First-principles data

1. B1 PbTe, ε_[110] = +0.75%, uniaxial: N12 (remark: doubtful) direction-averaged optical dielectric constant 27.41, direction-averaged n(0) 5.235 [measured: unstrained PbTe (Fm-3m): refractive index 5.48 (at 18520 nm); unstrained PbTe (rock-salt, Fm-3m): electronic permittivity 32.6]
2. Sc2InY2N5 in I4mm, No. 107: MS1 formation enthalpy -1.41 eV atom⁻¹
3. Sc2TiAlC in P4/mmm, No. 123: MACE-MPA-0 (machine-learned potential) (remark: without LO-TO splitting) highest optical phonon frequency at Γ 435 cm⁻¹
4. Sr3Fe2PbO9 in P-3m1: GGA-PBEsol (remark: doubtful: it relaxed to a cell whose proportions differ from the given one's by over 8%) formation enthalpy -1.92 eV atom⁻¹
5. RbNa2CuS2 in I4/mmm, No. 139: r2SCAN+D4 direction-averaged optical dielectric constant 3.377, direction-averaged n(0) 1.838, signed birefringence (nε − nω) 0.180
6. hexagonal VB2, applied [0001]–[1-100] shear of +4.5%: DFT-LDA (remark: without LO-TO splitting) highest optical phonon frequency at Γ 958 cm⁻¹
7. TiPt2Al in Fm-3m: r²SCAN density of states N(E) averaged over approximately EF ± 0.2 eV 0.742 states/eV per atom, ⟨vF⟩ 4.328 10⁵ m/s
8. L21 MgNi2Sb: optB88-vdW density of states N(E) averaged over approximately EF ± 0.2 eV 0.446 states/eV per atom, ⟨vF⟩ 5.923 10⁵ m/s
9. Ga6N2P3As in P3m1: GGA-PBEsol (remark: without LO-TO splitting) highest optical phonon frequency at Γ 599 cm⁻¹
10. AuSBr in P-1, No. 2: DFT-LDA (remark: doubtful: it relaxed to a cell whose proportions differ from the given one's by over 8%) volume 22.3 A^3/atom
11. Na3Li3TePo2 in Imm2, No. 44, +2.25% strain along [001], no Poisson relaxation: PBEsol+SOC computed minimum direct band gap 1.076 eV
12. BaBiO2I in I4mm, No. 107: r2SCAN+D4 static dielectric constant 24.8
13. ZnSc2ZrN4 in I-4, No. 82: GGA-PBEsol wavenumber of the lowest-lying optical phonon at the Brillouin zone centre (negative if imaginary) 160.5 cm⁻¹
14. Hf2TaVC4 in Cmmm, on the lattice of Hf2TaNbC4: WC density of states N(E) averaged over approximately EF ± 0.2 eV 0.436 states/eV per atom
15. Ba2ScAsO6 in Fm-3m, No. 225: vdW-DF2 volume 14.2 A^3/atom
16. rhombohedral BaTiO3 in R3m, No. 160: HSE computed minimum direct band gap 4.342 eV [measured: BaTiO3 (P4mm): smallest direct gap 3.05 eV (298 K, optical absorption)]
17. In5GaP2Bi4 in C2, No. 5: r²SCAN (remark: without LO-TO splitting) highest optical phonon frequency at Γ 296 cm⁻¹
18. Li4AgAu3S4 in C2/m, No. 12: HSE volume 19.4 A^3/atom
19. InGa2Al3As6 in P3m1: HSE volume 23.8 A^3/atom
20. ZnCdO2 in P4/mmm, +2.4% uniaxial strain along [001]: MACE-MPA-0 (machine-learned potential) volume 12.1 A^3/atom
21. CsMgI3 in P63/mmc, No. 194: GGA-PBEsol volume 39.8 A^3/atom
22. MgB2Se2S2 in Cm: r2SCAN+D3(BJ)-ATM direction-averaged optical dielectric constant 5.473, direction-averaged n(0) 2.339
23. V4CrFe in P4/mmm, No. 123, biaxially strained by +2% in the (001) plane, cell otherwise fixed: r²SCAN (remark: without LO-TO splitting) highest optical phonon frequency at Γ 331 cm⁻¹
24. SiC in Imm2, +3% biaxial strain in the (001) plane: HSE computed minimum direct band gap 2.400 eV [measured: unstrained SiC (cubic, F-43m): smallest direct gap 6.0 eV (300 K)]